First-principles data

Sc2Ge2Sb2Te3Se5 in Pm by DFT-PBE (remark: doubtful: it includes the strain energy of another functional's geometry) → mixing enthalpy with respect to R3m ScGeSbTe4 and R3m ScGeSbSe4 -2.396 meV/atom